We ran r²SCAN+rVV10 on the etch step (*O)3SiF + HF(g) + HF(g) → (*O)2SiF2 + *OH + HF(g) (HF breaking the Si-O back bond, with a second HF as the proton's relay) on (101)-oriented SiO2 in the alpha-cristobalite phase with 4.9 surface F atoms per nm² (1.63 nm² slab model) (remark: not checked against measurements) and found that its E_coads (both molecules before reaction, negative when bound) is -0.74 eV, its reaction energy from separated reactants to separated products is 0.03 eV, its net energy change from separated reactants to separated products at the best site located is -0.40 eV and its reaction energy before product desorption (relative to isolated reactants) is -0.33 eV.

When the etch step (*Si)2(*SiH)SiH + HF(g) + H2O(g) → (*Si)2SiHF + *SiH2 + H2O(g) (HF breaking the Si-Si dimer bond, with H2O as the proton's relay) on H-terminated Si(100)-(2×1), one H per dimer atom (A = 1.18 nm² per surface cell) is calculated with RPBE//r²SCAN+rVV10 (remark: not checked against measurements), the E_coads of both molecules before reaction (negative if bound) is -0.20 eV, the reaction energy from the separated reactants to the separated products is -0.75 eV, the ΔE from separated reactants to adsorbed products, prior to desorption is -0.69 eV and the desorption energy of the volatile product is -0.07 eV.

When the etch step (*N)2(*NH)SiCl + HF(g) + H2O(g) → (*N)2(*NH)SiF + HCl(g) + H2O(g) (HF replacing Cl, with H2O as the proton's relay) on β-Si3N4(0001) with 6.0 NH2 and 6.0 NH per nm² (1.50 nm² cell) is calculated with r²SCAN+rVV10 (remark: not checked against measurements), the E_coads (both molecules before reaction, negative when bound) is -1.18 eV, the reaction energy from separated reactants to separated products is -0.56 eV, the reaction energy before product desorption (relative to isolated reactants) is -1.39 eV and the product desorption energy (total for both gas molecules) is 0.83 eV.